Simulation summary

| crystal | system | functional | remark | (0/-1) charge transition level above the VBM of amorphous Si4O5N2 [eV] | (0/-1) charge transition level below the CBM of amorphous Si4O5N2 [eV] |
|---|---|---|---|---|---|
| interstitial H near the interface of Si4O5N2 on Si(001) | 4.3 Å into the amorphous Si4O5N2 from interface 1, bonded to 1 N at charge +1, bonded to 1 Si at charge -1 | HSE06 | one site in one model; one charge is only metastable; this method missed its lab check | 1.92 | 4.08 |